Computed values

PbSi<sub>3</sub> (R3m)
functional: DFT-PBE
V/N: 25 Å3/atom

CrZrHfN<sub>3</sub> (I4mm)
functional: BLYP
DOS within ~0.2 eV of E<sub>F</sub>: 0.320 states/eV per atom
spin polarisation of the electronic states near the Fermi level: 3.61 %
largest on-site spin moment: 2.759 μ_B